{"formula": "CdAu3", "sg": "No. 221", "xc": "PET-OMAD-S (machine-learned potential)", "bulk modulus [GPa]": 131}
{"formula": "Cs3RbH4", "sg": "No. 221", "xc": "PBE+D4", "bulk modulus [GPa]": 10}